{"compound": "zinc-blende GaAs", "space_group": "F-43m", "system": "interstitial W, charge +1, spin 1/2, about C3v symmetry, nucleus: As with 4 Ga at 2.46 to 2.50 Å and 1 W at 2.89 Å, 2.89 Å from the atom with the most spin, mean of 3 alike", "method": "r2SCAN on HSE06 geometries", "remark": "the isotropic part lacks core polarization; in a test radical the isotropic part was over 25% off the all-electron value", "isotropic ⁷⁵As hyperfine coupling a [MHz]": -7.73, "axial ⁷⁵As hyperfine coupling b (A∥ = a + 2b) [MHz]": -3.17}